Calculated properties

With transition-state theory on rev-vdW-DF2//r2SCAN+rVV10, we obtain for the reaction O-H* + Ru(C6H6)(chd) → O-Ru(C6H6)(chd·H)* (Ru(C6H6)(chd) = (benzene)(1,3-cyclohexadiene)ruthenium) at a full inhibitor layer of acetic acid (bound by AcOH + OH* → C2H3O2* + H2O; 3.4 per nm²) on amorphous SiO2 with 4.1 OH per 100 Å² of surface (1.45 nm² supercell, gas pressure 10 Pa) (remark: not checked against measurements; a spectator ligand has slipped on or left its metal; one patch of a glass that a learned potential made; the slab has a lower form; with estimated vibrations) an Arrhenius E_a of the reaction from the adsorbed state at 250 °C of 2.55 eV, a log10 k_fwd (k_fwd in s⁻¹, adsorbed reactant) at 250 °C of -12.0, a log10(k_−1/s⁻¹) for the reverse step at 250 °C of 3.1 and a log10 of the site-normalised forward rate (s⁻¹) at 250 °C, reverse step neglected of -20.5.

With transition-state theory on HSE06-D3(BJ)//r2SCAN+rVV10, we obtain for the reaction N-H* + Hf(NMe2)4 → N-Hf(NMe2)3* + HNMe2 (Hf(NMe2)4 = tetrakis(dimethylamido)hafnium) at a full inhibitor layer of pivalic acid (bound by tBuCOOH + NH2* → C5H9O2* + NH3; 3.4 per nm²), less one molecule per cell, on a-Si3N4 slab terminated by NH2 (4.3 nm⁻²) and NH (4.3 nm⁻²) (1.16 nm² supercell, gas pressure 10 Pa) (remark: not checked against measurements; its edge-sharing tetrahedra may be unusually reactive; one patch of a glass that a learned potential made; the slab has a lower form; with estimated vibrations) an Arrhenius E_a of the reaction from the adsorbed state at 250 °C of 2.60 eV, a log10 k_fwd (k_fwd in s⁻¹, adsorbed reactant) at 250 °C of -16.5, a log10(k_−1/s⁻¹) for the reverse step at 250 °C of 9.3 and a lg of the reactive collision probability at the surface at 250 °C of -28.7.

With transition-state theory on rev-vdW-DF2//r2SCAN+rVV10, we obtain for the reaction [C4H7O]* + MoCl5 → Cl* + [C4H7O]MoCl4* at a full inhibitor layer of butanal (bound by butanal → C4H7O* + ½ H2; 3.8 per nm²) on Ru(0001) (clean surface) (1.57 nm² supercell, gas pressure 10 Pa) (remark: not checked against measurements; from a constrained structure, not a true saddle; the adsorbed precursor is ionized, so this holds only at about one per cell; the rate leaves out the wait in a deeper state, so may be far too fast; the top may be a constrained point on the way into the layer; with estimated vibrations) an Arrhenius E_a of the reaction from the adsorbed state at 400 °C of 0.23 eV and a log10 k_fwd (k_fwd in s⁻¹, adsorbed reactant) at 400 °C of 10.4.

Calculations on the reaction [C8H17S]* + MoO2Cl2 → Cl* + [C8H17S]MoO2Cl at a full inhibitor layer of 1-octanethiol (bound by OctSH + OH* → C8H17S* + H2O; 4.5 per nm²) on amorphous Al2O3 with 7.2 OH per 100 Å² of surface (1.11 nm² supercell, gas pressure 10 Pa) with transition-state theory on r2SCAN+rVV10 (remark: not checked against measurements; from a constrained structure, not a true saddle; one patch of a glass that a learned potential made; the slab has a lower form; the top may be a constrained point on the way into the layer; with estimated vibrations) yield an Arrhenius E_a of the reaction from the adsorbed state at 400 °C of 0.39 eV, a log10 of the prefactor of the reaction from the adsorbed state in s⁻¹ at 400 °C of 12.2, a log10 k_fwd (k_fwd in s⁻¹, adsorbed reactant) at 400 °C of 9.3, a log10(k_−1/s⁻¹) for the reverse step at 400 °C of 6.1 and a lg of the reactive collision probability at the surface at 400 °C of -5.2.